Task: estimate the RPA result for wurtzite ZnO.
Answer: energy of the magnesium compound's zinc blende above its rock salt by the RPA 306 meV per formula unit and energy of the host's rock salt above its zinc blende by the RPA 158 meV per formula unit